First-principles data

- NaAlSe2 (R-3m, no. 166): HSE06+BSE binding energy of the first direct exciton 0.280 eV, index of refraction at 589 nm (excitons included) 2.771
- RbInO2 (R3m, no. 160): LDA (VWN) effective mass of electrons 0.27 mₑ